Compound & Space group & Case & Method & Remark & Highest zone-center phonon [cm-1] \\
\hline
Cs2HfCl4Br2 & C2/m & +3% biaxial strain in the (100) plane, other dimensions held & DFT-r2SCAN & without LO-TO splitting & 302 \\